| Crystal | Symmetry | System | Functional | Remark | Result |
|---|---|---|---|---|---|
| Ta4Al3Ru | Im-3m | on the lattice of Sc4Al3Ru | r2SCAN | - | calculated band gap E_g 0.0 eV |
| RbNbO3 | P4mm | - | PBEsol | - | ρ_calc 4.709 g/cm^3; mean NN distance 2.079 angstrom; length of lattice vector a 3.825 angstrom; average distance from the Rb site to its 12 nearest neighbors 3.191 angstrom |
| ScBiAl2O6 (scandium bismuth aluminum oxide) | R3 | +3% biaxial strain in the (0001) plane | PBE | - | calculated minimum direct band gap 2.881 eV |
| In2Ga2SSe3 | P3m1 | -2.4% biaxial strain in the (0001) plane | PBE+D3(BJ) | - | mean atomic volume 25 A^3/atom |
| RuSi2 (ruthenium silicide) | Fm-3m | - | PBE | - | mean atomic volume 15 A^3/atom |
| SnGeSi2O8 | Pm | -1.5% biaxial strain in the (001) plane | SevenNet-l3i5+D3(BJ) (machine-learned potential) | - | energy difference ΔE with respect to the unstrained lattice 4.936 meV per atom; mean in-plane stress σ_∥ (positive = tensile) -5.679 GPa |
| CeLaFe4 | F-43m | - | PBEsol | doubtful | average DOS within approximately ±0.2 eV of the Fermi level 1.435 states/eV per atom; degree of spin polarisation around E_F -51.95 %; maximum local spin moment 1.722 μ_B |
| TaSbO5 | Cmcm | - | SevenNet-0 (machine-learned potential) | - | mean atomic volume 19 A^3/atom |